Ta₃CrAl₂C₂ (tantalum chromium aluminum carbide) [P3m1, #156]; r2SCAN; E_f -0.5 eV atom⁻¹
intermetallic Y₄Ru₄Ga [C2/m, #12]; PBEsol; θD from elastic constants 266.9 K
Ca₂Fe₂N₃ (calcium iron nitride) [C2/m, #12], under uniaxial strain of -2.4% in the [010] direction; PBEsol; mean atomic volume 12 Å³/atom
TaWSSe₃ [P-3m1, #164], at p = 8 GPa; rVV10; density of states within about 0.4 eV of the Fermi energy 0.361 states/eV per atom; shear modulus (VRH average) 46.84 GPa; E_Hill 121.5 GPa; c11 209.8 GPa; c12 71.78 GPa; c13 45.54 GPa
intermetallic Ag₂PdSn [P3m1, #156]; PBEsol; E_f -0.1 eV atom⁻¹
Rb₂CuCrCl₆ (rubidium copper chromium chloride) [P-3m1, #164], up-up-down magnetic order; LDA (VWN)+U; maximum local spin moment 2.893 Bohr magnetons; energy relative to the ferromagnetically initialized state -1.025 meV per Cr atom
intermetallic Zn₆Sn [R-3m, #166]; LAK (remark: doubtful: it includes the strain energy of another functional's geometry); E_f 0.2 eV atom⁻¹
Ba₂FeO₅ (barium iron oxide) [I4mm, #107], ferromagnetic alignment; PBEsol; unit cell dimension a 5.864 angstrom; c 7.340 angstrom; theoretical density 5.401 g/cm3; mean nearest-neighbor separation 1.981 angstrom
SrSiOSe₂ [P2₁2₁2₁, #19]; r2SCAN; reciprocal of the direction-averaged inverse hole effective mass 0.940 m₀
YGeTaO6 [P312]; DD-PBE0; calculated bandgap energy 5.6 eV
In₅AlP₆ (indium aluminum phosphide) [Pm, #6], +0.75% equibiaxial strain in (010); GLLB-SC; average electron effective mass 0.10 m₀
ZrTaW₂C₄ (zirconium tantalum tungsten carbide) [C2/m, #12]; MS2 (remark: doubtful: it includes the strain energy of another functional's geometry); E_f -0.3 eV atom⁻¹
tetragonal AgGaS₂, +3.6% equibiaxial strain in (100); r2SCAN; theoretical density 4.572 g/cm3; mean nearest-neighbor separation 2.366 angstrom; longest S–X distance (X = first-shell neighbor) 2.582 angstrom; out-of-plane strain ε⊥ for the (100) orientation -4.851 % [experimental value: unstrained AgGaS2 (I-42d): density 4.7 g/cm³]
Y₂MnIr₄As₃ (yttrium manganese iridium arsenide) [P-4m2, #115]; HSE06 (remark: not the ground state); net magnetic moment μ 0.4 μB per atom
CuAgAl₂Te₄ (copper silver aluminum telluride) [Aem2, #39]; sX-LDA (remark: doubtful: it includes the strain energy of another functional's geometry); relative energy E_rel (reference: I-4 ordering) 44.55 meV per atom
Hf₄NbC₄ (hafnium niobium carbide) [I4/m, #87], -3% equibiaxial strain in (001); PBEsol; density of states within about 0.2 eV of the Fermi energy 0.442 states/eV per atom; strain energy 38.65 meV per atom; half-trace of the in-plane stress tensor (compression negative) -16.43 GPa